The point defect Pb_Cu in cupric oxide in P42/mmc, no. 131 (1 out of 16) was studied in r2SCAN+SOC, where its density of states within about 0.4 eV of the Fermi level equals 0.510 states/eV per atom. Within r2SCAN meta-GGA, In6Al4P7NAs2 in Pm, no. 6 is found to have a formation energy of -0.41 eV/atom.